Crystal & Symmetry & Method & Result \\
\hline
BaAuAs & P6$_3$/mmc & r2SCAN+rVV10 & axial strain ε$_a$ (%) at a volume strain of 1% 0.24; axial strain ε$_c$ (%) at a volume strain of 1% 0.52 \\
perovskite CaRuO$_3$ & - & r2SCAN meta-GGA & axial strain ε$_a$ (%) at a volume strain of 1% 0.26; Δb/b (%) per 1% ΔV/V 0.33; axial strain ε$_c$ (%) at a volume strain of 1% 0.41 \\
stannite-type Cu$_2$ZnSnS$_4$ & - & r2SCAN meta-GGA & axial strain ε$_a$ (%) at a volume strain of 1% 0.33; axial strain ε$_c$ (%) at a volume strain of 1% 0.34 \\
La$_2$Ta$_2$O$_7$F$_2$ & C2/m & r2SCAN meta-GGA & axial strain ε$_a$ (%) at a volume strain of 1% 0.52; Δb/b (%) per 1% ΔV/V 0.19; axial strain ε$_c$ (%) at a volume strain of 1% 0.03 \\